amorphous SiO₂ with an amorphous Al₂O₃ overlayer, Al atom (bonded to 4 O at 1.75 to 1.91 Å; 3.1 Å from the defect's centre; 1.8 Å into the amorphous Al2O3 from the interface) at an O vacancy with added 2 H (charge +4; 2.0 Å into the amorphous Al2O3 from the interface) in a stack by HSE06 ΔSCF (remark: atoms' shifts narrowly missed their lab check; one small model of the interface; includes a wider rearrangement of the stack; an unsure alignment; atoms move off their sites; the passivant doesn't stay bonded at the defect; the frozen core made Al's shifts 12% off in test molecules) → aluminum 2p binding energy minus its average over the interior of the amorphous Al₂O₃ lacking the defect 2.94 eV
Al₂O₃/Al₀.₂₅Ga₀.₇₅N(0001) interface, Al atom (bonded to 3 O at 1.79 to 2.00 Å and 1 N at 1.89 Å; 2.2 Å from the defect's centre; 1.1 Å into the amorphous Al2O3 from the interface at the N face (000-1) of Al0.25Ga0.75N) at an O vacancy (charge +2; 1.7 Å into the amorphous Al2O3 from the interface at the N face (000-1) of Al0.25Ga0.75N) in a stack by r2SCAN ΔSCF on HSE06 geometries (remark: atoms' shifts narrowly missed their lab check; one small model of the interface; the glass has partly ordered; includes a wider rearrangement of the stack; the frozen core made Al's shifts 12% off in test molecules) → Al 2p core-level shift relative to the same atom in the defect-free structure 1.55 eV
SiO₂ on polar-face Al₀.₂₅Ga₀.₇₅N, Al atom (bonded to 4 N at 1.89 to 1.92 Å; 5.6 Å from the defect's centre; 3.9 Å into the Al0.25Ga0.75N from the interface at the N face (000-1) of Al0.25Ga0.75N) at interstitial H (charge +1; 5.1 Å into the Al0.25Ga0.75N from the interface at the N face (000-1) of Al0.25Ga0.75N) in a stack by r2SCAN ΔSCF on HSE06 geometries (remark: atoms' shifts narrowly missed their lab check; one small model of the interface; the frozen core made Al's shifts 12% off in test molecules; not converged with the cell's size) → Al 2p core-level shift relative to the same atom in the defect-free structure 0.14 eV
α-Al2O3 (R-3c), C on O's site next to Zr on Al's site, charge -1, atom: Al with 1 C at 1.86 Å and 5 O at 1.88 to 2.06 Å, 1.9 Å from the defect by r2SCAN ΔSCF (remark: such values missed their lab check, which had only other elements) → Al 2p core-level binding energy shift from the defect-free crystal -1.62 eV, initial-state contribution to the Al 2p core-level shift relative to the perfect crystal -1.29 eV, final-state contribution to the Al 2p core-level shift relative to the perfect crystal -0.33 eV
amorphous InGaZnO₄ with an amorphous Al₂O₃ overlayer, Al atom (bonded to 4 O at 1.74 to 2.15 Å and 1 S at 2.35 Å; bonded to the added S; 3.3 Å into the amorphous Al2O3 from the interface) at an O vacancy with added S (charge +2; 5.6 Å into the amorphous Al2O3 from the interface) in a stack by HSE06 ΔSCF (remark: atoms' shifts narrowly missed their lab check; one small model of the interface; includes a wider rearrangement of the stack; the frozen core made Al's shifts 12% off in test molecules) → aluminum 2p binding energy minus its average over the interior of the amorphous Al₂O₃ lacking the defect 0.89 eV
metal-insulator-metal stack (amorphous Al₂O₃, TiN(001) electrodes, O excess of 5.2 atoms/nm²), Al atom (bonded to 4 O at 1.70 to 1.79 Å; bonded to the added O; 2.8 Å into the amorphous Al2O3 from the electrode's outer plane) at interstitial O (1.7 Å into the amorphous Al2O3 from the electrode's outer plane) in a stack by r2SCAN ΔSCF (remark: atoms' shifts narrowly missed their lab check; one small model of the interface; the stack has a lower, rebuilt form; includes a wider rearrangement of the stack; atoms move off their sites; the frozen core made Al's shifts 12% off in test molecules) → Al 2p core-level shift relative to the same atom in the defect-free structure -0.87 eV
orthorhombic Hf0.5Zr0.5O2(100) on amorphous Al2O3, Al atom (bonded to 5 O at 1.81 to 1.96 Å; 3.4 Å from the defect's centre; 2.3 Å into the amorphous Al2O3 from the interface) at interstitial O (charge +2; spin moment 2 μB; 0.6 Å into the amorphous Al2O3 from the interface) in a stack by HSE06 ΔSCF (remark: atoms' shifts narrowly missed their lab check; one small model of the interface; the alloy is an ordered stand-in; the mean of any spin-split line; a lower structure may be missing; the frozen core made Al's shifts 12% off in test molecules) → Al 2p core-level shift relative to the same atom in the defect-free structure 0.37 eV
monoclinic HfO2(001) between Ti3AlC(001) electrodes, Al atom (bonded to 8 Ti at 2.65 to 2.81 Å and 1 Y at 3.41 Å; bonded to the added Y; 0.3 Å into the electrode from the electrode's outer plane) at Y on Hf's site (2.9 Å into the monoclinic HfO2(001) from the electrode's outer plane) in a stack by r2SCAN ΔSCF (remark: atoms' shifts narrowly missed their lab check; one small model of the interface; the stack's own moments are left out; the frozen core made Al's shifts 12% off in test molecules) → Al 2p core-electron binding energy (CEBE) minus its mean inside the electrode without the defect -0.59 eV
Al₂O₃/4H-SiC(0001) interface, Al atom (bonded to 1 H at 1.76 Å and 4 O at 1.78 to 1.96 Å; bonded to the added H; 1.6 Å into the amorphous Al2O3 from the interface at the Si face (0001) of 4H-SiC) at interstitial H (charge -1; 2.8 Å into the amorphous Al2O3 from the interface at the Si face (0001) of 4H-SiC) in a stack by r2SCAN ΔSCF on HSE06 geometries (remark: atoms' shifts narrowly missed their lab check; one small model of the interface; includes a wider rearrangement of the stack; atoms move off their sites; the frozen core made Al's shifts 12% off in test molecules) → Al 2p core-level shift relative to the same atom in the defect-free structure -1.12 eV
Al₂O₃-on-germanium system with (001) substrate orientation, Al atom (bonded to 5 O at 1.77 to 2.07 Å; 3.6 Å from the defect's centre; 4.4 Å into the amorphous Al2O3 from the interface) at an O vacancy (charge 0; 3.5 Å into the amorphous Al2O3 from the interface) in a stack by HSE06 ΔSCF (remark: atoms' shifts narrowly missed their lab check; one small model of the interface; the frozen core made Al's shifts 12% off in test molecules) → Al 2p core-level shift relative to the same atom in the defect-free structure 0.14 eV
amorphous Al2O3 on amorphous In3GaZn2O8, Al atom (bonded to 5 O at 1.85 to 1.91 Å; 2.4 Å from the defect's centre; 0.7 Å into the amorphous Al2O3 from the interface) at an O vacancy (charge +2; 0.4 Å into the amorphous Al2O3 from the interface) in a stack by r2SCAN ΔSCF on HSE06 geometries (remark: atoms' shifts narrowly missed their lab check; one small model of the interface; includes a wider rearrangement of the stack; the frozen core made Al's shifts 12% off in test molecules) → aluminum 2p binding energy minus its average over the interior of the amorphous Al₂O₃ lacking the defect 0.92 eV
Al₂O₃/GaN(0001) interface, Al atom (bonded to 1 H at 1.67 Å and 4 O at 1.82 to 1.93 Å; bonded to the added H; 2.0 Å into the amorphous Al2O3 from the interface at the Ga face (0001) of GaN) at an O vacancy with added 2 H (charge 0; 0.7 Å into the amorphous Al2O3 from the interface at the Ga face (0001) of GaN) in a stack by r2SCAN ΔSCF on HSE06 geometries (remark: atoms' shifts narrowly missed their lab check; one small model of the interface; the glass has partly ordered; the frozen core made Al's shifts 12% off in test molecules) → aluminum 2p binding energy minus its average over the interior of the amorphous Al₂O₃ lacking the defect -0.47 eV